Compound  Space group  Case  Theory  Remark  Result
H-covered Ge(110) with one adatom bound to each topmost Ge  -  etch step (*Ge)(*GeH)GeF2 + HF(g) → (*Ge)GeF3 + *GeH2 (HF breaking the Ge-Ge chain bond; once the site has reacted with 1 HF), 1.36 nm² supercell  transition-state theory on rev-vdW-DF2//r2SCAN+rVV10  r2SCAN+rVV10 missed its lab check on barriers  log10(r/s⁻¹) for barrier crossing per vacant site from the gas at 1 Torr and 25 °C -15.2; log10(r/s⁻¹) for barrier crossing per vacant site from the gas at 1 Torr and 250 °C -7.6; log10(r/s⁻¹) for barrier crossing per vacant site from the gas at 1 Torr and 600 °C -3.4; log₁₀[k(25 °C)/s⁻¹] for reaction from the adsorbed complex -10.6; log₁₀[k(250 °C)/s⁻¹] for reaction from the adsorbed complex -1.0; log₁₀[k(600 °C)/s⁻¹] for reaction from the adsorbed complex 4.2
gas-phase reaction YCl3(PMe3) → YCl3 + PMe3  -  -  PBE0-D3(BJ)  not checked against measurements  ΔH_diss(298 K) of the bond 146.5 kJ/mol; reaction entropy at 298 K and 1 bar 151 J/(mol K)
amorphous SiO2 with 4.1 OH groups/nm²  -  N atom (in C6H20AlN3; bonded to H, 2 C and Al; donating an H bond to O) of reacted Al(NMe2)3 (turned into C6H20AlN3 (with H2 from the slab, on O)), θ = 0.69 nm⁻²  HSE06 ΔSCF on r2SCAN+rVV10 geometries  not checked against measurements; one small patch, and a learned potential made the glass; the surface is metastable, as it has a lower form; other products may be lower  N 1s core-electron binding energy shift (ΔCEBE) from N bonded to 2 C and Al in an isolated Al(NMe2)3 molecule 2.71 eV
substitutional Sn on the In site in freestanding InSe monolayer  -  -  r2SCAN+rVV10  such values missed their lab check  (0/1+) defect level above the top of the valence band 1.48 eV; (0/1+) defect level below the bottom of the conduction band 0.59 eV; position of the +1/0 defect transition level relative to E_vac -4.79 eV; (1-/0) defect level above the top of the valence band 1.95 eV; (1-/0) defect level below the bottom of the conduction band 0.12 eV; position of the 0/-1 defect transition level relative to E_vac -4.32 eV
elementary step H* + Ta(CH3CH(CH2)CH3)Cl4* → CH3CH(CH3)CH3* + TaCl4* on Al3Ta(110) (Al termination)  -  -  harmonic transition-state theory on rev-vdW-DF2  this method missed its lab check on barriers; the program warned about an electronic state  log10 of the reverse rate coefficient in s⁻¹ per surface site at 300 °C, for unit coverages of the reacting species -2.9
gas-phase ion-pair formation e⁻ + ZnH(OtBu) → Zn(OtBu)⁺ + H⁻ + e⁻  -  -  B2GP-PLYP-D3(BJ)//ωB97X-D3(BJ)  not checked against measurements  minimum energy thermochemically required for the reaction at 0 K 10.84 eV
a free-standing (001) film of 8 cation layers cut from monoclinic (P21/c) HfO2  -  bare  r2SCAN+rVV10  the same calculation in HSE06 missed its lab check; the k-mesh can miss a band edge  E_vac − E_VBM(bulk) averaged over both surfaces 7.75 eV
bare tungsten(110)  -  reaction [C2H6N]* + HfI4 → I* + [C2H6N]HfI3 at a full inhibitor layer of bis(dimethylamino)dimethylsilane (bound by SiMe2(NMe2)2 → SiC4H12N* + C2H6N*; 1.3 per nm²), at a gas pressure of 10 Pa, in a 1.48 nm² simulation cell  transition-state theory on optB88-vdW//r2SCAN+rVV10  not checked against measurements; an unconfirmed saddle; with estimated vibrations  Arrhenius activation energy of the surface reaction starting from the adsorbed state at 250 °C 0.83 eV; base-10 logarithm of the unimolecular rate constant from the adsorbed state in s⁻¹ at 250 °C 5.0; base-10 logarithm of the reverse rate coefficient in s⁻¹ at 250 °C -2.4; base-10 logarithm of the reactive sticking coefficient, 250 °C -7.3
the Au adatom on Al/Au-terminated P21/m AuAl(10-1)  -  ideal cut, lowest-energy termination, cell with β = 92°  RPBE + transition-state theory with r2SCAN vibrations  the same calculation in r2SCAN missed its lab check on pure metals' adatoms; may depend on the cell's size; this ideal face wouldn't be stable in equilibrium  log10 of the defect diffusivity along [010] in cm²/s at 300 °C -4.1
a free-standing (100) film of 4 cation layers cut from rock salt (Fm-3m) ZnO  -  bare  r2SCAN+rVV10  not checked against measurements; the k-mesh can miss a band edge  ionization energy averaged over both surfaces 5.26 eV; E_ea averaged over the two sides 3.91 eV; computed E_g (counting any surface states) 1.35 eV
B4 Al0.75Sc0.25N with 4.17% cation deficiency and 4.17% nitrogen deficiency in the form of charge-compensating vacancies  -  fully relaxed, single Al34Sc12N46 SQS, single domain  DFT (LDA)  -  piezoelectric charge coefficient (d33) 33.6 pm/V; piezoelectric charge coefficient (d31) -10.3 pm/V; piezoelectric charge coefficient (d15) -2.0 pm/V; effective piezoelectric coefficient d33,f of a clamped film along c 18.86 pm/V
amorphous oxide with a metal composition of In:Ga:Zn = 10:1:1  -  In atom (bonded to 4 O and 1 H; to 4 O without the defect; 1.97 Å from the defect) at an O vacancy holding two H (charge +2; as one H on metal and a hydroxyl; the missing O was bonded to 3 In and 1 Zn; nearest metals In at 1.9 Å, In at 2.3 Å, Zn at 2.6 Å, In at 2.8 Å and In at 3.4 Å)  LAK on r2SCAN geometries  such values missed their lab check, which had only other elements; a learned potential made the glass  C_Q(¹¹⁵In) -294 MHz
H-covered Si(001)-2×1  -  reaction Ge2H6(g) + H* → GeH3* + GeH4(g) (exchange with a surface group; the molecule's Ge atom gives one of its own H atoms to the leaving group, and takes the surface's) at a surface Ge atom next to Ge, 2.36 nm² cell  r2SCAN+rVV10  not checked against measurements  activation energy with respect to the adsorbed reactant 1.61 eV; ΔE_TS with reactants at infinite separation as reference 1.26 eV; energy barrier of the reverse surface reaction, from adsorbed products 1.73 eV; effective energy barrier including the desorption step (largest climb from any state to any later state) 1.61 eV
amorphous oxide with a metal composition of In:Ga:Zn = 5:1:3  -  In atom (bonded to 6 O; to 5 O without the defect; 2.63 Å from the defect) at interstitial H (charge -1; as a hydroxyl; nearest metals Zn at 2.4 Å, In at 2.6 Å, In at 2.7 Å, In at 2.7 Å and In at 2.8 Å)  LAK on r2SCAN geometries  such values missed their lab check, which had only other elements; a learned potential made the glass; it may ionize in a larger cell; metals trap two of the electrons, and in HSE06 such forms are almost never as stable as charge +1  C_Q(¹¹⁵In) 121 MHz
reaction NiCp2(g) + 6 SiH2Cl2(g) → NiSi2(s) + 2 CpH(g) + 4 SiHCl3(g) + 3 H2(g)  -  -  CCSD(T) with measured sublimation enthalpies and rev-vdW-DF2's formation energy of the solid  -  reaction enthalpy at 298 K -1.89 eV
reaction Ru(C6H6)(chd)* + O* → Ru(C6H6)* + cyclo[CH(O)CH2CH2CHCHCH]* on Ru(0001) precovered with 5.0 O per nm²  -  1.59 nm² cell, chd: 1,3-cyclohexadiene  rev-vdW-DF2  this method missed its lab check on clean surfaces' barriers; only an estimate, as no saddle converged  E_a relative to separately adsorbed reactants 4.63 eV
amorphous In2O3 (a-In2O3)  -  O atom (of a hydroxyl; neighbours In at 2.17 Å (which has 5 O), In at 2.19 Å (5 O), In at 2.61 Å (6 O); H at 0.971 Å; 0.97 Å from the defect) at an O vacancy holding two H (charge +2; as one H on metal and a hydroxyl; the missing O was bonded to 4 In; nearest metals In at 1.9 Å, In at 2.2 Å, In at 2.3 Å, In at 2.5 Å and In at 3.7 Å)  DFT (r2SCAN)  such values missed their lab check; a learned potential made the glass  nuclear quadrupole coupling constant C_Q of ¹⁷O -5.78 MHz; EFG asymmetry parameter η 0.81
polar orthorhombic (Pca21) ZrO2 with Ce on 6.25% of the cation sites  -  (111) film at +2% biaxial strain, one quasi-random Zr30Ce2O64 cell  r2SCAN+rVV10  not checked against measurements  a-axis length 5.335 Å; b lattice parameter 5.132 Å; lattice constant c 5.144 Å
bixbyite scandium oxide  -  As_Sc, substitutional 8a site bonded to 6 O, mean bond length at the site 2.12 Å, atoms exchanged with the pure elemental phases  rev-vdW-DF2 with HSE06 band edges  not checked against measurements  defect formation enthalpy with the Fermi energy at midgap 7.11 eV; favored charge state for the Fermi level at the gap center 0.00 e
bare Cu(111) vs. the (0001) face of β-Si3N4 with 6.0 OH and 6.0 NH per nm²  -  initial uptake of dichlorobis(cyclopentadienyl)hafnium with no inhibitor, precursor pressure at the surface 10 Pa  transition-state theory on rev-vdW-DF2//r2SCAN+rVV10 (no better than guessing on published processes)  this method missed its lab check on sticking probabilities; first steps on ideal surfaces, not a film's selectivity; the limits are for a further step that takes 1 s or no time; the slab has a lower form; this approach missed its lab check on selectivity; uptake on Cu(111) may be too high; uptake on hydroxylated Si3N4 may be too low  lower limit of the base-10 logarithm of the rate of uptake on Cu(111) relative to that on hydroxylated Si3N4 at 150 °C -2.2; lower limit of the base-10 logarithm of the rate of uptake on Cu(111) relative to that on hydroxylated Si3N4 at 250 °C -3.3; lower limit of the base-10 logarithm of the rate of uptake on Cu(111) relative to that on hydroxylated Si3N4 at 350 °C -2.8; upper bound of log10 of the Cu(111)-to-hydroxylated-Si3N4 uptake-rate ratio at 150 °C 4.7; upper bound of log10 of the Cu(111)-to-hydroxylated-Si3N4 uptake-rate ratio at 250 °C 3.8; upper bound of log10 of the Cu(111)-to-hydroxylated-Si3N4 uptake-rate ratio at 350 °C 3.1
amorphous Al2O3 with 7.2 OH per nm²  -  Cl atom (in C3H7Cl2Si; bonded to Si; one of 2 alike) of reacted Si(nPr)Cl3 (split into C3H7Cl2Si (on O) and Cl (with no bond to the surface)), coverage 0.90 per nm²  HSE06 ΔSCF on r2SCAN+rVV10 geometries  not checked against measurements; one small patch, and a learned potential made the glass; the surface is metastable, as it has a lower form; other products may be lower  core-level Cl 2p3/2 binding-energy shift (relative to Cl bonded to Si in gaseous Si(nPr)Cl3) -0.84 eV
SiH3N(CH3)2(ads) → SiH2N(CH3)2(ads) + H(ads) on Si-terminated C54-phase TiSi2(111)  -  -  harmonic transition-state theory on optB88-vdW//rev-vdW-DF2  the same calculation in rev-vdW-DF2 missed its lab check on barriers  log10(k_f/s⁻¹) at 200 °C 12.8; log10(k_f/s⁻¹) at 300 °C 12.8; log10(k_f/s⁻¹) at 400 °C 12.9; log10 of the reverse rate coefficient in s⁻¹ per surface site at 300 °C, for unit coverages of the reacting species 8.6; common logarithm of the reaction probability per molecule striking the surface from the gas at 300 °C 0.0
the gas-phase dissociative electron attachment e⁻ + LaH(NHMe)2 → LaH(NHMe) + NHMe⁻  -  -  CCSD(T)//ωB97X-D3(BJ)  not checked against measurements  minimum energy thermochemically required for the reaction at 0 K 3.36 eV
rutile GeO2  P42/mnm  Ga on Ge's site, in its lowest form at each charge  hybrid DFT (HSE06)  the supercell may bias an open shell's anisotropy; not checked against measurements  P_min (q = 0), lowest principal value of the elastic dipole tensor P_ij (P > 0 for expansion) 4.2 eV; intermediate eigenvalue of the elastic dipole tensor in charge state 0 (positive for lattice expansion) 7.2 eV; P_1 in the 0 charge state (elastic dipole principal values ordered P_1 ≥ P_2 ≥ P_3, positive for dilatation of the crystal) 8.0 eV